DFT results

formula & case & theory & remark & initial-state O 1s core-level shift (CLS) from the mean O binding energy in the defect-free film [eV] & initial-state O 1s core-level shift (CLS) from the same atom's binding energy in the pristine structure [eV] \\
\hline
amorphous InGaZnO4 (cooled at 3 K/ps) & O atom (bonded to 1 Ga and 2 Zn; 2.15 Å from the defect) at an O vacancy holding two H (charge +2; as one H on metal and a hydroxyl; the missing O was bonded to 2 In, 1 Ga and 1 Zn; nearest metals Ga at 1.9 Å, Zn at 2.1 Å, In at 2.3 Å, In at 2.5 Å and Zn at 3.3 Å) & DFT (r2SCAN) & not checked against measurements; a learned potential made the glass; without the cell's charged background, about 0.2 eV higher per unit of positive charge; with the core hole its sign may differ & 0.40 & 0.26 \\